Simulation summary

Crystal, Symmetry, Functional, Remark, Si3N4–Ge3N4 mixing energy (I-43d endmembers as reference) [meV per atom]
SiGe2N4, I-42d, vdW-DF-cx, -, -0.214
ordered Si0.5Ge2.5N4, I-4, WC, doubtful: it includes the strain energy of another functional's geometry, 3.453